Calculated properties

Task: estimate the r²SCAN result for CaY2Te4 (P2/m).
Answer: modulus of rigidity 23 GPa and elastic modulus 57 GPa

Q: What does r²SCAN give for the ScZr2Si2(201) surface (P4/mbm)?
A: The γ_surf is 1.79 J/m^2.

Q: What does r²SCAN give for a neutral O vacancy defect in CuCo4GaO8 (F-43m) (oxygen chemical potential at its upper limit)?
A: The E_form is 3.57 eV.

Q: What does the study of a defect (r2SCAN+rVV10, against HSE06's band edges) give for Li in an interstitial position in Zn3TeSe2 (Cc)?
A: The formation energy of the defect with the Fermi level at mid-gap, under growth conditions that favour it is 0.65 eV and the formation energy of the interstitial with the Fermi level at midgap, referenced to the pure element is -0.66 eV.